First-principles data

We ran PBEsol on CdHfO3 (R3c) and found that its enthalpy of formation is -2.53 eV/atom.
When Sc2BiLaO6 (R3) is calculated with SevenNet-l3i5 (machine-learned potential) (remark: without LO-TO splitting), the highest Γ-point phonon frequency is 620 cm-1.
When Pb4GaZnCo6 (P6/mmm) is calculated with PET-OMat-S (machine-learned potential), the elastic tensor component C44 is 41.64 GPa and the ν_VRH is 0.419.
When SnAgNaMgS4 (I-4) (+0.8% uniaxial strain along [001]) is calculated with DD-RSH-CAM, the calculated bandgap is 3.34 eV.
We ran HSE06 on Sr2Pd3O5 (Cmmm) (remark: doubtful) and found that its calculated direct band gap is 1.069 eV.
When CoFeMn2Y2Ge4 (C222) is calculated with optB88-vdW, the magnetization M is 0.63 μB per atom.
We ran PET-OMat-S (machine-learned potential) on LuLaO3 (P3m1) and found that its mean atomic volume is 14.7 Å³ per atom.
When AlZnCa (P-62m) is calculated with LDA, the density of states within about 0.2 eV of the Fermi energy is 0.466 states/eV per atom.
We ran HSE03 on Cu2Lu2Sr2Se3S3 (Cm) and found that its bulk modulus K is 55 GPa.
We ran r²SCAN on SrGeP2O8 (C2/m) (+1% uniaxial strain along [010]) and found that its unit-cell edge length a is 7.818 Å, its unit-cell edge length b is 5.142 Å, its c-axis lattice parameter is 7.326 Å, its volumetric mass density is 3.960 g/cm3, its mean nearest-neighbour distance is 1.645 Å and its shortest Ge–neighbor distance in the first coordination shell is 1.825 Å.
When Zn5S4Te (R3m) (at 4.5 GPa) is calculated with r²SCAN, the lowest optical-branch frequency at the BZ center (negative for an imaginary mode) is 34.67 cm-1.
We ran LDA on B2 AlRh (Pm-3m) and found that its density of states within about 0.2 eV of the Fermi energy is 0.285 states/eV per atom and its mean Fermi velocity ⟨vF⟩ is 5.519 10⁵ m/s.
When ZnSe (Cm) is calculated with r²SCAN, the low-frequency dielectric constant is 9.3. When ZnSe (cubic, F-43m) is measured, the static permittivity is 9.1 (300 K).
When Zr2Se (Cmcm) is calculated with HSE06, the calculated bandgap is 0.00 eV.
We ran r²SCAN-L on ZnMg3O (Pm-3m) and found that its enthalpy of formation is -0.97 eV/atom.
We ran HISS on AlGaZnS4 (I-4) and found that its calculated bandgap is 4.65 eV.